Computed values

Crystal; Space group; System; Theory; Mean transverse strain [%]
W5Mo2N7; P-6m2; -2% uniaxial strain along [0001]; DFT (r2SCAN); 0.628
ordered CoGe0.25Si0.75; R3; uniaxially strained by +1% along [11-20]; DFT (r2SCAN); -0.273
PbMg2I6; R3m; uniaxially strained by -2.4% along [0001]; PBE+D3(BJ); 0.404
Au4InBi; R3; uniaxially strained by -1.5% along [0001]; DFT (PBEsol); 0.689